First-principles data

HCl/Ge(100) at a coverage of 6.3 HCl per nm², starting from the clean p(2×2) buckled-dimer surface, 1.28 nm² surface cell; r2SCAN+rVV10 (remark: a rebuilt layer, which a real surface needn't reach; from a provisional projection); H-Ge ICOHP (avg.), added H attached to 1 Ge -6.14 eV; mean hydrogen–germanium bond order (ICOBI) for added hydrogen bound to 1 Ge 0.91
diamond cubic Si in #227, Ag_Si defect, minimum-energy configuration at every charge state; HSE06; ΔV_rel (q = -2, EF = EV) 4.4 Å^3; charge-state -2 relaxation volume, Fermi level pinned to the conduction band edge 10.1 Å^3; lower bound over defect orientations of the formation energy change per unit tensile biaxial strain in the (001) plane, charge -2, Fermi level at VBM -112 meV/%; biaxial strain coefficient of the defect formation energy ((001) plane, tensile positive), highest value over all orientations, charge state -2, Fermi energy at the valence-band edge 5 meV/%; lowest slope of formation energy vs. tensile strain among defect orientations, uniaxial stress along [110], charge -2, Fermi level at the valence band maximum -52 meV/%; maximum strain derivative of the defect formation energy over orientations, uniaxial tension along [110], charge state -2, Fermi level at the VBM 2 meV/%
non-crystalline InGaZnO4 carrying 6.9 OH per nm² of surface, surface Ga atom (bonded to 3 O, and to N of the adsorbate; 1.2 Å below the adsorbate-free surface's top heavy atom) beside the adsorbed product of the step O-Zr(NEtMe)3* + H2O → O-Zr(NEtMe)2(OH)* + HNEtMe (earlier: Zr(NEtMe)4 binds at O-H and loses NEtMe as HNEtMe), coverage = 0.86/nm2; HSE06 ΔSCF on r2SCAN+rVV10 geometries (remark: its lab check passed, but had no case like this; one small patch, and a learned potential made the glass; the surface is metastable, as it has a lower form; its calibration, in a metal, may not carry over; the product may have lower forms); BE(Ga 2p3/2) relative to E_vac of the surface prior to adsorption (single-line experimental calibration) 1122.19 eV
t-HfO2, Si_i defect; DD-RSH-CAM (remark: this charge state isn't settled); r_min(Si–O), charge state q = +4 1.71 Å; r_min(Si–O), charge state q = -2 1.78 Å
aqueous oxidation of the Si-Si bond of Si(SiH3)(PH2)(OH)-SiH3 (a cluster model of silicon with phosphorus) by HO2⁻, reactants plus 3 explicit H2O, etchant conc. 1 M, multistep oxidative route; r2SCAN-D4/SMD//B3LYP-D4 (remark: this method missed its lab check); Gibbs free energy barrier at 25 °C (largest rise from the reactants or any preceding minimum) 39.4 kJ/mol; log10 of the pseudo-first-order Eyring rate constant per bond in s⁻¹ at 25 °C and 1 mol/L etchant 5.9
oxygen vacancy (V_O) in the vicinity of the Al2O3/GaN(0001) interface, interface 1, GaN (0001) (Ga face)/amorphous Al2O3, d = 2.7 Å into the Al2O3, site bonded to 3 Al atoms; HSE06 (remark: one site in one model); net spin magnetic moment in charge state +2 0.00 μ_B; d_min(Al–Al) across the vacancy, q = +2 3.00 Å
parallel bilayer of PtS2 on GaS in AbbA AbC stacking, registry given bottom first, anions in caps, strained to a shared lattice constant a; HSE06-D3(BJ) on r2SCAN+rVV10 geometries (remark: not checked against measurements); potential step ΔV (upper minus lower vacuum) -29.3 mV
α-cristobalite SiO2(101) with 4.9 single silanols per nm², reaction O-H* + SiH3(NiPr2) → O-SiH2(NiPr2)* + H2 (first ligand exchange), 1.63 nm² cell; r2SCAN+rVV10; change in zero-point energy from the adsorbed initial state to the transition state -0.08 eV; change in zero-point energy from the separated reactants to the transition state -0.06 eV; zero-point energy correction to the adsorption energy before reaction 0.01 eV; ΔZPE (separated reactants → separated products) -0.18 eV